Calculated properties

LiTl₂Bi₃Se₆ (C2/m), (010) plane strained biaxially by -0.75%; HSE06@PBE; calculated electronic band gap: 0.8 eV
ScAl₃O₆ (P-3m1), -3% biaxial (0001) strain at constant perpendicular cell length; HSE; calculated electronic band gap: 6.0 eV
VO₂ (I4/mmm), uniaxial [001] strain of +2%; GGA-PBEsol; calculated electronic band gap: 0.0 eV [lab value: unstrained VO2 (phase not stated): band gap = 0.67 eV (semiconducting state, below transition)]
Al₂O₃ (R-3); GGA-PBE; calculated electronic band gap: 5.6 eV [lab value: Al2O3 (phase not stated): band gap = 8.8 eV]
IrNi₃Si₈ (R-3m), (0001) plane strained biaxially by -1.2%; GGA-PBE; calculated electronic band gap: 0.0 eV
TiNbO₄ (Cmmm), uniaxially strained by +3% along [001], zero transverse strain; GGA-PBEsol; calculated electronic band gap: 0.0 eV
MoSiC2 (P-4m2), +2% biaxial strain in the (001) plane; AM05; calculated electronic band gap: 0.0 eV
BiSb₃Se₆, 2D sheet; r2SCAN+rVV10; calculated electronic band gap: 0.8 eV